| Compound | System | Theory | Remark | Activation energy Ea measured from the adsorbed state [eV] | Energy of the activated complex with the isolated reactants taken as zero [eV] | ΔE‡_rev (adsorbed products → TS) [eV] | Overall barrier height including desorption, max(Ej − Ei) over all states i and later states j [eV] |
|---|---|---|---|---|---|---|---|
| SiO2(101) (α-cristobalite, 4.9 single silanols/nm²) | reaction O-Si(SiCl3)Cl2* + glycol → O-Si(SiCl3)Cl(OCH2CH2OH)* + HCl (co-reactant's ligand exchange; following O-H* + Si2Cl6 → O-Si(SiCl3)Cl2* + HCl; the grafted Si is bonded to one O of the surface; SiCl3 = trichlorosilyl), periodic cell with a 1.63 nm² cross section | rev-vdW-DF2//r²SCAN+rVV10 | r2SCAN+rVV10 missed its lab check on barriers; a higher saddle may lie on the way | 0.61 | -0.41 | 0.43 | 0.66 |